Crystal & Space group & Method & Remark & Highest zone-center phonon frequency [cm-1] \\
\hline
Ta$_{2}$Mg$_{2}$SrO$_{8}$ & R3m & SevenNet-l3i5 (machine-learned potential) & without LO-TO splitting & 1026 \\